Simulation summary

| compound | symmetry | case | theory | remark | result |
|---|---|---|---|---|---|
| monoclinic LiMnSeTe | Cm, No. 8 | ε_[100] = +1.5%, uniaxial | PET-OMat-S (machine-learned potential) | - | strain-induced change in total energy 0.226 meV per atom; uniaxial normal stress (compression negative) 0.266 GPa |
| NaSr2LaTi4O12 | P-42m | +0.8% biaxial strain in the (001) plane | PBE | - | strain-induced change in total energy 1.291 meV per atom; mean in-plane stress σ_∥ (positive = tensile) 2.369 GPa |
| GeSi3O8 | P321 | +2% biaxial strain in the (0001) plane, other dimensions held | MACE-MPA-0+D3(BJ) (machine-learned potential) | - | strain-induced change in total energy 2.994 meV per atom; mean in-plane stress σ_∥ (positive = tensile) 1.395 GPa |
| orthorhombic In3PSb2 | Imm2, No. 44 | ε_[100] = -0.75%, uniaxial | PBEsol | - | strain-induced change in total energy 0.363 meV per atom; uniaxial normal stress (compression negative) -0.488 GPa |
| FeSi-type RuSi | P213 | +3% biaxial strain in the (001) plane, other dimensions held | PET-MAD-S 1.6 (machine-learned potential) | - | strain-induced change in total energy 25.69 meV per atom; mean in-plane stress σ_∥ (positive = tensile) 9.947 GPa |
| hexagonal ZrMoS4 | P-6m2, No. 187 | ε_[0001] = -0.8%, uniaxial | GFN1-xTB (tight binding) | doubtful: it relaxed to a cell whose proportions differ from the given one's by over 8% | strain-induced change in total energy 0.331 meV per atom; uniaxial normal stress (compression negative) -0.618 GPa |
| cubic boron nitride | - | ε_[110] = -1.2%, uniaxial | PBE | - | strain-induced change in total energy 2.459 meV per atom; uniaxial normal stress (compression negative) -10.95 GPa |
| monoclinic Ge2STe | Pm, No. 6 | +1% (001) biaxial strain | PBE | - | strain-induced change in total energy 1.391 meV per atom; mean in-plane stress σ_∥ (positive = tensile) 0.837 GPa |
| WMoReS6 | - | sheet, -2.4% uniaxial strain in its plane, at right angles to a shortest lattice vector | PET-OMat-S (machine-learned potential) | - | strain-induced change in total energy 6.192 meV per atom; uniaxial stress as force per unit width (positive for tension) -2.886 N/m |
| SnO | Pmn21 | -2% biaxial strain in the (010) plane | r²SCAN+rVV10 | - | strain-induced change in total energy 4.029 meV per atom; mean in-plane stress σ_∥ (positive = tensile) -1.781 GPa |
| trigonal WTi3CN3 | P3m1, No. 156 | ε_[11-20] = +1.5%, uniaxial | GFN1-xTB (tight binding) | - | strain-induced change in total energy 2.954 meV per atom; uniaxial normal stress (compression negative) 5.967 GPa |
| tetragonal HfZrO4 (HZO) | I41/a, No. 88 | [001] axis strained by +1.6%, remaining dimensions unchanged | PBE | - | strain-induced change in total energy 2.061 meV per atom; uniaxial normal stress (compression negative) 3.814 GPa |